Computed values

formula & system & method & remark & result \\
\hline
amorphous Al2O3 with 7.2×10¹⁴ OH/cm² & reaction [C2H5O]* + Ru(EtCp)2 → EtCp* + [C2H5O]Ru(EtCp) (Ru(EtCp)2 = bis(ethylcyclopentadienyl)ruthenium) at a full inhibitor layer of ethanol (bound by EtOH + OH* → C2H5O* + H2O; 5.4 per nm²), less one molecule per cell,, 1.11 nm² cell, gas at 10 Pa & transition-state theory on rev-vdW-DF2//r2SCAN+rVV10 & not checked against measurements; a higher saddle may lie on the way; from a constrained structure, not a true saddle; one patch of a glass that a learned potential made; the products lie above the transition state; the slab has a lower form; with estimated vibrations & log10 of the net rate per site in s⁻¹, ignoring competing reactions (150 °C) -44.7; log10 of the net rate per site in s⁻¹, ignoring competing reactions (250 °C) -36.6; log10 of the net rate per site in s⁻¹, ignoring competing reactions (350 °C) -31.1 \\
methylated amorphous SiO2 (a model of SiOCH), with 2.8 Si-CH3 and 1.4 OH per nm² & reaction OH* + MeSO3H → O3SMe* + H2O (MeSO3H = methanesulfonic acid), 1.45 nm² cell, gas at 10 Pa & transition-state theory on ωB97M-V//r2SCAN+rVV10 & r2SCAN+rVV10 missed its lab check on sticking probabilities; a higher saddle may lie on the way; a lower path may exist; one patch of a glass that a learned potential made; the saddle covers only part of the step; the slab may have a lower form & log10 of the net rate per site in s⁻¹, ignoring competing reactions (150 °C) -1.3; log10 of the net rate per site in s⁻¹, ignoring competing reactions (250 °C) -1.3; log10 of the net rate per site in s⁻¹, ignoring competing reactions (350 °C) -1.3; log10 of the net rate per site in s⁻¹, ignoring competing reactions (450 °C) -1.3 \\
bare Ru(0001) & reaction MoCl5 → MoCl4* + Cl* at a full inhibitor layer of acetic acid (bound by AcOH → C2H3O2* + ½ H2; 7.6 per nm²), 1.57 nm² cell, gas at 10 Pa & transition-state theory on optB88-vdW//r2SCAN+rVV10 & not checked against measurements; a product has no bond to the surface, and might desorb; each molecule is taken to wait as the bound ion; the adsorbed precursor is ionized, so this holds only at about one per cell; the inhibitors move aside, over an unknown barrier; the product can fall back, so it assumes a further step that takes 1 s; with estimated vibrations & log10 of the net rate per site in s⁻¹, ignoring competing reactions (250 °C) -15.0; log10 of the net rate per site in s⁻¹, ignoring competing reactions (400 °C) -14.0; log10 of the net rate per site in s⁻¹, ignoring competing reactions (550 °C) -14.0 \\
clean (110) facet of W & reaction [O]* + Hf(NMe2)4 → NMe2* + [O]Hf(NMe2)3 (Hf(NMe2)4 = tetrakis(dimethylamido)hafnium) at a full inhibitor layer of butanoic acid (bound by nPrCOOH → C4H7O* + O* + ½ H2; 4.0 per nm²), 1.48 nm² cell, gas at 10 Pa & transition-state theory on r2SCAN+rVV10 & not checked against measurements; an upper limit; from a constrained structure, not a true saddle; the final products' energy is unknown; the true top may be higher; with estimated vibrations & log10 of the net rate per site in s⁻¹, ignoring competing reactions (150 °C) -18.1; log10 of the net rate per site in s⁻¹, ignoring competing reactions (250 °C) -16.0; log10 of the net rate per site in s⁻¹, ignoring competing reactions (350 °C) -14.5 \\
hydroxylated monoclinic ZrO2(-111), with 4.5 bridging OH per nm² & reaction Ru(EtCp)2 → Ru(EtCp)* + EtCp* (Ru(EtCp)2 = bis(ethylcyclopentadienyl)ruthenium), 1.33 nm² cell, gas at 10 Pa & transition-state theory on rev-vdW-DF2//r2SCAN+rVV10 & this method missed its lab check on sticking probabilities; the product can fall back, so it assumes a further step that takes 1 s; the saddle may be that of another motion; with estimated vibrations & log10 of the net rate per site in s⁻¹, ignoring competing reactions (150 °C) -28.6; log10 of the net rate per site in s⁻¹, ignoring competing reactions (250 °C) -26.0; log10 of the net rate per site in s⁻¹, ignoring competing reactions (350 °C) -24.2; log10 of the net rate per site in s⁻¹, ignoring competing reactions (450 °C) -22.9 \\
β-Si3N4(0001) with 6.0 OH/nm² and 6.0 NH/nm² & reaction O-H* + RuCpEt(CO)2 → O-RuEt(CO)2* + CpH (RuCpEt(CO)2 = dicarbonyl(cyclopentadienyl)(ethyl)ruthenium), 1.50 nm² cell, gas at 10 Pa & transition-state theory on ωB97M-V//r2SCAN+rVV10 & r2SCAN+rVV10 missed its lab check on sticking probabilities; the slab has a lower form; with estimated vibrations & log10 of the net rate per site in s⁻¹, ignoring competing reactions (150 °C) -16.0; log10 of the net rate per site in s⁻¹, ignoring competing reactions (250 °C) -12.9; log10 of the net rate per site in s⁻¹, ignoring competing reactions (350 °C) -10.9; log10 of the net rate per site in s⁻¹, ignoring competing reactions (450 °C) -9.5 \\
amorphous HfO2 with 6.7×10¹⁴ OH/cm² & reaction C5HF6O2* + H* → Hhfac at a full inhibitor layer of hexafluoroacetylacetone (enol) (bound by Hhfac + OH* → C5HO2F6* + H2O; 2.5 per nm²), 1.19 nm² cell & transition-state theory on r2SCAN+rVV10 & this method missed its lab check on layers' densities and losses; one patch of a glass that a learned potential made & log10 of the net rate per site in s⁻¹, ignoring competing reactions (150 °C) -8.5; log10 of the net rate per site in s⁻¹, ignoring competing reactions (250 °C) -3.5; log10 of the net rate per site in s⁻¹, ignoring competing reactions (350 °C) -0.7; log10 of the net rate per site in s⁻¹, ignoring competing reactions (450 °C) 1.3 \\
bare TiN(100) slab & reaction [C5H7O2]* + Mo(NMe2)4 → NMe2* + [C5H7O2]Mo(NMe2)3* (Mo(NMe2)4 = tetrakis(dimethylamido)molybdenum) at a full inhibitor layer of acetylacetone (enol) (bound by Hacac → C5H7O2* + ½ H2; 3.4 per nm²), 1.78 nm² cell, gas at 10 Pa & transition-state theory on optB88-vdW//r2SCAN+rVV10 & not checked against measurements; a structure isn't fully relaxed; from a constrained structure, not a true saddle; its electronic state is in doubt; the final products' energy is unknown; with estimated vibrations & log10 of the net rate per site in s⁻¹, ignoring competing reactions (150 °C) -49.2; log10 of the net rate per site in s⁻¹, ignoring competing reactions (250 °C) -41.1; log10 of the net rate per site in s⁻¹, ignoring competing reactions (350 °C) -35.6 \\